Simulation summary

With r²SCAN, we obtain for La3SbN2 (#59) a logarithmic average phonon frequency ω_log at 0.1 holes per atom in r2SCAN of 8.9 meV.
With r²SCAN, we obtain for ordered AgGaSe0.5S1.5 (#5) a logarithmic average phonon frequency ω_log at 0.1 holes per atom in r2SCAN of 10.9 meV.